| Compound | Space group | Functional | Result | observed |
|---|---|---|---|---|
| CoHgPd$_2$ | I4/mmm | DFT-PBEsol | maximum on-site magnetic moment 1.93 Bohr magnetons; magnetization 0.44 T; magnitude of the spin polarization at the Fermi level 75 %; ferromagnetic stabilization energy relative to the lowest competing magnetic order 44 meV per magnetic atom | - |
| GaLi$_2$MoO$_4$ | Cc | r²SCAN+U | atomic volume 9.6 Å3/atom | - |
| NaBa2ZrN3 | P4/nmm | DFT-r2SCAN | total magnetic moment per atom 0.00 Bohr magnetons per atom | - |
| monoclinic Mn2O3(OH) | Pm | r²SCAN+U | maximum on-site magnetic moment 3.26 Bohr magnetons; magnetization 0.00 T; ferromagnetic stabilization energy relative to the lowest competing magnetic order -18.8 meV per magnetic atom | - |
| Co$_2$Gd | Fd$\bar{3}$m | DFT-r2SCAN | total magnetic moment per atom 1.70 Bohr magnetons per atom | saturation moment per atom = 1.65 μB (Laves phase, crystalline, extrapolated to 0 K) |
| WPt | P4/mmm | DFT-PBE | atomic volume 15.6 Å3/atom | - |
| RbLiLu2O4 | R3m | r²SCANh | calculated E$_g$ 4.65 eV | - |
| Sn(TeO3)2 | P21/c | DFT-PBE | mass density 4.56 g/cm3; energy relative to competing phases 3 meV atom⁻¹; crystal binding energy relative to isolated atoms 4.17 eV per atom | - |
| I$_3$PS | P2$_1$/m | r²SCAN+D4 | atomic volume 42.8 Å3/atom | - |
| BaBr$_4$Pb | P321 | DFT-HSE06 | calculated E$_g$ 3.39 eV | - |
| AsLaYb | I4/mmm | r²SCAN+rVV10 | total magnetic moment per atom 0.00 Bohr magnetons per atom | - |
| AcNaO$_6$Re$_2$ | Cmcm | DFT-r2SCAN | calculated smallest valence-to-conduction band separation at the same k-point 1.41 eV | - |
| HfNi2Al5 | I4/mmm | DFT-r2SCAN | formation energy per atom -0.58 eV per atom | - |
| AsCsLi$_2$S$_4$ | I$\bar{4}$2m | r²SCAN+rVV10 | atomic volume 24.8 Å3/atom | - |
| Ba$_2$BrP | P6$_3$/mmc | DD-RSH-CAM with spin-orbit coupling | calculated E$_g$ 2.54 eV | - |
| RbSbSc$_2$Se$_5$ | P2$_1$/m | r²SCAN+rVV10 | mass density 4.66 g/cm3; crystal binding energy relative to isolated atoms 4.29 eV per atom | - |
| AuBr$_3$ClRb | P$\bar{1}$ | r²SCAN+rVV10 | atomic volume 31.2 Å3/atom | - |
| Co$_2$H$_5$Ir | P1 | DFT-r2SCAN | formation energy per atom 0.20 eV per atom | - |
| BaNaO$_6$WY | F$\bar{4}$3m | DFT-HSE06 | atomic volume 14.2 Å3/atom | - |
| F$_6$MgPo | R$\bar{3}$ | DFT-HSE06 | calculated E$_g$ 6.72 eV | - |
| CaPb$_3$Sr$_5$ | Imm2 | DFT-r2SCAN | mass density 4.78 g/cm3; energy relative to competing phases 44 meV atom⁻¹; crystal binding energy relative to isolated atoms 2.86 eV per atom | - |
| Li$_4$O$_3$ | R$\bar{3}$m | DFT-r2SCAN | total magnetic moment per atom 0.00 Bohr magnetons per atom | - |
| GaO$_6$TaTh | Cm | DFT-r2SCAN | mass density 7.97 g/cm3; energy relative to competing phases 47 meV atom⁻¹; crystal binding energy relative to isolated atoms 6.90 eV per atom | - |
| LaO$_4$ScSr | Aem2 | DFT-PBE | atomic volume 15.0 Å3/atom | - |